DFT results

Li2Ca11Mg21Ga2O36 in P3m1 by PBE0 → computed band gap 5.17 eV
Cs₂HfO₃ in Cmcm by HSE06 → volume 21.7 Å³/atom
Pt₂₁Bi₂As₆ in Fm3̄m, spin polarisation off by r2SCAN+rVV10 → density 17.12 g/cm³, cohesive energy 5.26 eV/atom, states at Fermi level 0.339 per eV per atom
Au₂TiWO₆ in C2 by r2SCAN+U → magnetic moment 0.00 μB/atom
CsYSc₄Zr₂N₈ in R3̄m by r2SCAN → magnetic moment 0.00 μB/atom
NaSr4SnSe4 in I-4 by HSE06 → computed band gap 1.72 eV
LiAgF₄ (001) surface in P2₁/c by HSE06, as a correction to r2SCAN+rVV10 → ionisation energy by HSE06 9.86 eV, electron affinity by HSE06 at the most stable face 6.69 eV
Na₆O(SeO₄)₂ in Fm3̄m by HSE06 → computed least direct gap 3.27 eV
GdCuHg₁₀Se₄S₈ in P1 by r2SCANh → formation energy -0.43 eV/atom
ZrZnGa₂ (211) surface in P4/mmm by r2SCAN → surface energy 1.46 J/m2
Mn₁₁Pt₂₉ in R3̄m by r2SCAN → computed band gap 0.00 eV
Mo₅Re in P2₁/m by r2SCAN → shear modulus 127 GPa, Young's modulus 333 GPa
rock-salt magnesium telluride by r2SCAN+rVV10 → density 4.85 g/cm³, cohesive energy 3.15 eV/atom [experiment: MgTe (hexagonal, P63mc): density 3.86 g/cm³; MgTe (phase not stated): cohesive energy 571 kJ/mol, or 2.96 eV per atom (heats of formation)]
Be5Sb2Te4 in I-4m2 by HSE06 → computed band gap 0.90 eV
RhSnCl₅ in P2₁2₁2₁, substitutional In impurity at the Sn site (In_Sn) by the study of a defect (r2SCAN+rVV10, against HSE06's band edges) → defect's formation energy in mid-gap, under the growth that favours it 1.53 eV
Ba₃In₂N₄ in C2/c, Ne interstitial defect (Neᵢ) by r2SCAN → binding energy of one added Ne atom -1.02 eV, volume that one added Ne atom takes up 16.3 Å³, change of the cell's net moment with one Ne atom added 0.00 μB